First-principles data

Within optB86b-vdW on r2SCAN geometries, Zn impurity in TiAl3 [I4/mmm, tetragonal] (rich limits set by the pure elements or spontaneous vacancies, ignoring other compounds) (remark: the same calculation in r2SCAN missed its lab check; this route is in doubt) is found to have an activation energy for Al-vacancy-mediated diffusion at equilibrium under Ti-rich conditions, referenced to the most stable site of 2.65 eV and an Al-rich equilibrium activation enthalpy of diffusion via V_Al, with its most stable site as the zero of energy of 3.18 eV.

Ir impurity in Al3Sc [Pm-3m, cubic] (rich limits set by the pure elements or spontaneous vacancies, ignoring other compounds) was studied in optB86b-vdW on r2SCAN geometries (remark: the same calculation in r2SCAN missed its lab check), where its Al-rich equilibrium activation enthalpy of diffusion via V_Al, with its most stable site as the zero of energy equals 3.35 eV and its activation energy for Al-vacancy-mediated diffusion at equilibrium under Sc-rich conditions, referenced to the most stable site equals 2.71 eV.

Zr impurity in CuAl2 [I4/mcm, tetragonal] (rich limits set by the pure elements or spontaneous vacancies, ignoring other compounds) was studied in RPBE on r2SCAN geometries (remark: the same calculation in r2SCAN missed its lab check; this route is in doubt), where its activation energy for Al-vacancy-mediated diffusion at equilibrium under Cu-rich conditions, referenced to the most stable site equals 1.77 eV and its Al-rich equilibrium activation enthalpy of diffusion via V_Al, with its most stable site as the zero of energy equals 2.00 eV.